Calculations on neutral Cu at an interstitial site in cubic Ge3 P4 (P-43m, No. 215) (28-atom cell, Ge-rich growth conditions) with MACE-MPA-0 (machine-learned potential) yield a ΔE_f of -0.84 eV.
Calculations on orthorhombic Ge5 Pd2 Si1 Sr2 (Amm2, No. 38) with TPSS (remark: doubtful: it includes the strain energy of another functional's geometry) yield a ΔH_f of -0.57 eV/atom.
With r²SCAN, we obtain for Ag6NiRh2Au3 (Cmmm) a DOS near E_F (about ±0.4 eV) of 0.640 states/eV per atom, a spin polarisation of the electronic states near the Fermi level of -46.50 %, a Voigt–Reuss–Hill shear modulus of 32.60 GPa, a Young's modulus (Voigt–Reuss–Hill average) of 90.50 GPa, a maximum site-projected spin moment of 0.987 Bohr magnetons and an E_mix (ref. Ag2NiAu and Ag2RhAu, both P4/mmm) of 2.911 meV per atom.
With HSE06, we obtain for the (11-20) surface plane of trigonal cesium technetium fluoride (Cs2TcF6) (P-3m1, No. 164) (6.2 Å thin film) a theoretical band gap of 0.00 eV.